* Ga2BSb3 in P3m1: DFT-PBEsol formation energy 0.19 eV per atom
* La3ZnGa2 in No. 123: DFT-PBEsol formation energy -0.47 eV per atom
* ordered In0.5Al0.5P0.5Sb0.5 in No. 8: optB86b-vdW (remark: doubtful: it includes the strain energy of another functional's geometry) formation energy -0.21 eV per atom
* ordered PbS0.25Se0.25Te0.5 in No. 166: r2SCAN+rVV10 formation energy -0.59 eV per atom
* ordered W0.5Mo0.5Se1.25Te0.75 in No. 156: DFT-HSE06 (remark: doubtful: it includes the strain energy of another functional's geometry) formation energy -0.48 eV per atom
* ordered Hf0.75Zr0.25Ta0.5Nb0.5Ge in No. 5: DFT-HSE06 formation energy -0.73 eV per atom
* CaAgYZn in P4mm: DFT-r2SCAN formation energy -0.32 eV per atom
* BaBiAsO6 in No. 149: MACE-MPA-0 (machine-learned potential) formation energy -1.70 eV per atom